Calculated properties

G0W0 from r2SCAN (with r2SCAN's spin-orbit coupling added) predicts that rubidium lead trifluoride (RbPbF3) in #161 has a theoretical smallest direct gap from G0W0 with spin-orbit coupling of 6.30 eV and a theoretical Eg,dir − Eg (G0W0+SOC) of 0.05 eV.

G0W0 from r2SCAN (with r2SCAN's spin-orbit coupling added) predicts that tetragonal spinel lithium zinc niobate has a theoretical smallest direct gap from G0W0 with spin-orbit coupling of 5.22 eV and a theoretical Eg,dir − Eg (G0W0+SOC) of 0.20 eV.

G0W0 from r2SCAN (with r2SCAN's spin-orbit coupling added) predicts that Pb2(BO3)F in Cm has a theoretical smallest direct gap from G0W0 with spin-orbit coupling of 5.35 eV and a theoretical Eg,dir − Eg (G0W0+SOC) of 0.31 eV.

G0W0 from r2SCAN (with r2SCAN's spin-orbit coupling added) gives BeGa2Te4 in I-4 a theoretical smallest direct gap from G0W0 with spin-orbit coupling of 1.90 eV and a theoretical Eg,dir − Eg (G0W0+SOC) of 0.28 eV.

G0W0 from r2SCAN (with r2SCAN's spin-orbit coupling added) gives NaPbBiF6 in P3 a theoretical smallest direct gap from G0W0 with spin-orbit coupling of 6.73 eV and a theoretical Eg,dir − Eg (G0W0+SOC) of 0.44 eV.

G0W0 from r2SCAN (with r2SCAN's spin-orbit coupling added) gives K3GeO3(NH2) in #2 a theoretical smallest direct gap from G0W0 with spin-orbit coupling of 6.26 eV and a theoretical Eg,dir − Eg (G0W0+SOC) of 0.08 eV.

G0W0 from r2SCAN (with r2SCAN's spin-orbit coupling added) gives Cs3RbKI5 in P4mm a theoretical smallest direct gap from G0W0 with spin-orbit coupling of 5.90 eV and a theoretical Eg,dir − Eg (G0W0+SOC) of 0.00 eV.

G0W0 from r2SCAN (with r2SCAN's spin-orbit coupling added) predicts that Rb2HgBr2F2 in #139 has a theoretical smallest direct gap from G0W0 with spin-orbit coupling of 5.17 eV and a theoretical Eg,dir − Eg (G0W0+SOC) of 0.79 eV.